DFT results

intermetallic Ta4W3Ru in C2/m, no. 12 | r2SCAN | atomic volume: 16.6 Å3/atom
Ca8Zn6AlCd in Cmmm | r2SCAN | atomic volume: 25.1 Å3/atom